Q: What does PBEsol ΔSCF on r2SCAN geometries give for an added Ti atom (bonded to 5 O at 1.88 to 2.17 Å and 1 N at 2.05 Å; 2.1 Å into the amorphous HfO2 from the electrode's outer plane) at Ti on Hf's site (2.1 Å into the amorphous HfO2 from the electrode's outer plane) in a stack of TiN(001)/amorphous HfO₂/TiN(001) (remark: atoms' shifts narrowly missed their lab check; one small model of the interface; the stack has a lower, rebuilt form; a final state screened by an electron from the metal, up to 1 eV under the poorly screened one)?
A: The Ti 2p3/2 BE (vs. E_F, calibrated to one measured line) is 456.29 eV, the ΔBE of Ti 2p (reference: mean line inside the electrode, defect absent) is 0.68 eV, the initial-state contribution to the Ti 2p core-level shift relative to the mean line position inside the electrode without the defect is 1.02 eV and the final-state contribution to the Ti 2p core-level shift relative to the mean line inside the electrode without the defect is -0.34 eV.

Q: What does r2SCAN give for a free-standing 0.57 nm diameter [010] nanowire of PdSi (space group Pnma, orthorhombic) (6 atoms per unit cell, composition Pd₃Si₃) (remark: not checked against measurements)?
A: The formation energy per atom relative to the parent bulk crystal at 0 K is 1.087 eV atom⁻¹ and the surface excess energy based on nominal area at 0 K is 1.69 J/m².

Task: estimate the r2SCAN result for the antipolar Pbca phase of ZrO₂ with Be substituted on 3.12% of the cation sites and 1.56% of the O sites vacant for charge compensation (on a (001) polar-phase template at -2% epitaxial strain, in its own energetically favored orientation, one Zr₃₁BeO₆₃ quasirandom configuration) (remark: not checked against measurements).
Answer: min(a_pc, b_pc, c_pc) 4.987 Å, intermediate pseudocubic lattice parameter 5.180 Å and longest pseudocubic lattice parameter 5.274 Å

Q: What does optB88-vdW//rev-vdW-DF2 give for the reaction of 1,3-cyclohexadiene (chd*) to cyclo[CH₂CHCHCHCHCH]* + H* on CH₂CHCH₂-covered Ir(111) with 2.9 CH₂CHCH₂ per nm² (1.03 nm² cell, chd: 1,3-cyclohexadiene) (remark: the same calculation in rev-vdW-DF2 missed its lab check on clean surfaces' barriers; the layer rearranges into a higher form than its reference, and a lower one may exist; any barrier to entering the layer is left out)?
A: The apparent activation energy relative to the gas-phase reactant is -0.92 eV.

Q: What does CCSD(T)//ωB97X-D3(BJ) give for the metathesis reaction IrF₆ + Ga(CH₃)₃ → Ir(CH₃)F₅ + Ga(CH₃)₂F in the gas phase (remark: not checked against measurements; strong spin-orbit coupling is left out)?
A: The reaction enthalpy ΔH_r (298 K) is -141.3 kJ mol⁻¹.

Q: What does r2SCAN+rVV10 give for the ligand transfer F* + HI → I* + HF, which hands I to a top Al atom (originally bonded to 2 O and 2 F) on amorphous Al₂O₃ with 7.2 F/nm² (in-plane supercell area: 1.11 nm2) (remark: one patch of a glass that a learned potential made; the surface is metastable, as it has a lower form)?
A: The TS Bader partial charge on the reacting Al atom is 2.58 e, the TS Bader partial charge on the reacting F atom is -0.80 e, the TS Bader partial charge on the reacting H atom is 0.36 e and the TS Bader partial charge on the reacting I atom is -0.38 e.

Task: estimate the harmonic transition-state theory on optB88-vdW//rev-vdW-DF2 result for the surface step Rh(CH₂CHCH₂)(CO)₂* + O* → Rh(CH₂CHCH)(CO)₂* + OH* on an Rh(111) slab carrying 7.9 preadsorbed O atoms per nm² (periodic surface cell of 1.01 square nanometres) (remark: the same calculation in rev-vdW-DF2 missed its lab check on clean surfaces' barriers; the layer rearranges into a higher form than its reference, and a lower one may exist; the search may have missed a lower arrangement of the layer; may be too fast, as any rise to the separated fragments isn't counted).
Answer: log10 of the forward rate constant in s⁻¹ at 200 °C, per site at unit coverages -3.4, log10 of the forward rate constant in s⁻¹ at 300 °C, per site at unit coverages -0.5 and log10 of the forward rate constant in s⁻¹ at 400 °C, per site at unit coverages 1.5

Q: What does ωB97M-V//r2SCAN+rVV10 give for the reaction Zn(PMe3)* + 2 F* → ZnF2(PMe3)(g) at the added Zn atom (originally bonded to 5 F) on ZnF₂(110) + 1 ZnF₂ unit (in-plane supercell area: 1.65 nm2) (remark: not checked against measurements; a state may be metastable)?
A: The desorption energy of the etching product is 3.29 eV.